{"formula": "tetragonal ScZrTiAl", "sg": "P4/nmm", "xc": "r2SCAN", "enthalpy of formation [eV/atom]": -0.25}
{"formula": "post-titanite CaGe2O5", "xc": "optB86b-vdW", "remark": "doubtful: it includes the strain energy of another functional's geometry", "enthalpy of formation [eV/atom]": -2.27}
{"formula": "monoclinic CoNi2Au3Sn6", "sg": "C2/m", "xc": "LDA", "remark": "doubtful: it includes the strain energy of another functional's geometry", "enthalpy of formation [eV/atom]": -0.27}
{"formula": "monoclinic CsKMgPb", "sg": "P2_1/m", "xc": "r2SCAN", "enthalpy of formation [eV/atom]": -0.24}
{"formula": "monoclinic Hg2Zn3Se3STe", "sg": "Pm", "xc": "r2SCAN", "enthalpy of formation [eV/atom]": -0.51}
{"formula": "monoclinic Mg2Cd2ZnS3Se2", "sg": "Cm", "xc": "PBEsol", "enthalpy of formation [eV/atom]": -0.92}
{"formula": "monoclinic ordered Sn0.5Ge0.5", "sg": "Cm", "xc": "r2SCAN", "enthalpy of formation [eV/atom]": 0.06}
{"formula": "rhombohedral MgYLuNi9", "sg": "R3m", "xc": "r2SCAN", "enthalpy of formation [eV/atom]": -0.34}
{"formula": "monoclinic Ta4V4Ga3Ge", "sg": "P2/m", "xc": "PET-OMat-S (machine-learned potential)", "enthalpy of formation [eV/atom]": -0.22}
{"formula": "monoclinic Sr2PrSbO6", "sg": "P2_1/c", "xc": "SevenNet-l3i5 (machine-learned potential)", "enthalpy of formation [eV/atom]": -2.60}
{"formula": "orthorhombic Ta3TiRu4Ni4Pt4", "sg": "Immm", "xc": "vdW-DF2", "remark": "doubtful: it includes the strain energy of another functional's geometry", "enthalpy of formation [eV/atom]": -0.37}
{"formula": "orthorhombic La3Ni2Ge2", "sg": "Immm", "xc": "HSE06", "remark": "doubtful: it includes the strain energy of another functional's geometry", "enthalpy of formation [eV/atom]": -0.70}
{"formula": "hexagonal IrZn2Ge", "sg": "P6_3/mmc", "xc": "r²SCAN+rVV10", "remark": "doubtful: it includes the strain energy of another functional's geometry", "enthalpy of formation [eV/atom]": -0.28}
{"formula": "rhombohedral BiScTe3", "sg": "R3m", "xc": "PET-OMat-S+D3(BJ) (machine-learned potential)", "enthalpy of formation [eV/atom]": -0.34}
{"formula": "monoclinic CdHgZnS3", "sg": "P2_1", "xc": "r²SCAN+D3(BJ)", "enthalpy of formation [eV/atom]": -0.71}
{"formula": "orthorhombic W6Mo", "sg": "Fmmm", "xc": "PET-MAD-S 1.6 (machine-learned potential)", "enthalpy of formation [eV/atom]": 0.00}
{"formula": "hexagonal Hf2GaC", "sg": "P6_3/mmc", "xc": "HSE06", "remark": "doubtful: it includes the strain energy of another functional's geometry", "enthalpy of formation [eV/atom]": -0.86}
{"formula": "La2CoIr5Rh4", "sg": "Immm", "xc": "MACE-MPA-0 (machine-learned potential)", "enthalpy of formation [eV/atom]": -0.31}
{"formula": "hexagonal SrPd2In", "sg": "P6_3/mmc", "xc": "PET-OMat-S (machine-learned potential)", "enthalpy of formation [eV/atom]": -0.65}
{"formula": "monoclinic Rb2SrZn2SeS3", "sg": "Cm", "xc": "r2SCAN", "enthalpy of formation [eV/atom]": -1.44}
{"formula": "L12 TiPt3", "xc": "LDA", "remark": "doubtful: it includes the strain energy of another functional's geometry", "enthalpy of formation [eV/atom]": -0.88}
{"formula": "tetragonal Ag3Te", "sg": "I4/mmm", "xc": "PBEsol", "enthalpy of formation [eV/atom]": 0.04}
{"formula": "monoclinic AlBiSe", "sg": "P2_1/m", "case": "nanosheet, 1 layer thick", "xc": "rVV10", "enthalpy of formation [eV/atom]": -0.31}
{"formula": "orthorhombic ZrTiNi2InSb", "sg": "Fdd2", "xc": "PET-OMat-S (machine-learned potential)", "enthalpy of formation [eV/atom]": -0.52}